Simulation summary

Formula  System  Method  Remark  Result
unsupported (111) nanosheet comprising 5 cationic layers of orthorhombic Pca21-Hf0.5Zr0.5O2  polar c axis, alternating Hf/Zr planes, 4 × (O → 2 F) per 45 Å² surface cell on each side  r²SCAN+rVV10  not checked against measurements  effective coordination number (ECN) in cation layer 1, counting from the positively polarised face 6.5; effective coordination number (ECN) in cation layer 2, counting from the positively polarised face 6.6; effective coordination number (ECN) in cation layer 3, counting from the positively polarised face 6.6; effective coordination number (ECN) in cation layer 4, counting from the positively polarised face 6.3; effective coordination number (ECN) in cation layer 5, counting from the positively polarised face 6.6
free-standing (100) slab of monoclinic (P21/c) ZrO2 with 6 cation layers  NH-for-O exchange at a coverage of 1 per 28 Å² on each surface  r²SCAN+rVV10  not checked against measurements  mean effective coordination number CN_eff for cation plane 1 from the top surface and its counterpart from the bottom surface 5.6; mean effective coordination number CN_eff for cation plane 2 from the top surface and its counterpart from the bottom surface 6.6; mean effective coordination number CN_eff for cation plane 3 from the top surface and its counterpart from the bottom surface 6.7
a free-standing (001) film of 5 cation layers cut from antipolar orthorhombic (Pbca) HfO2  indexed on a 10.0 × 5.2 × 5.0 Å cell, bare  r²SCAN+rVV10  not checked against measurements  mean effective coordination number CN_eff for cation plane 1 from the top surface and its counterpart from the bottom surface 5.6; mean effective coordination number CN_eff for cation plane 2 from the top surface and its counterpart from the bottom surface 6.7; mean effective coordination number CN_eff for cation plane 3 from the top surface and its counterpart from the bottom surface 6.7